Calculated properties

Task: estimate the ωB97M-V/SMD//B3LYP-D4 with no outer waters result for aqueous [WO(C7H4O3)(OH)2(H2O)] (distorted octahedral, singlet, ligand bound by 1 carboxyl O and 1 phenolic O; ligand, in any protonation state: salicylate).
Answer: W partial atomic charge (IAO) 2.13 e, intrinsic atomic orbital charge on the salicylate ligand -1.01 e, IAO charge on the water ligand 0.14 e, average IAO charge per hydroxide ligand -0.33 e, q_IAO(O_oxo) -0.59 e and highest IAO charge on any H atom 0.439 e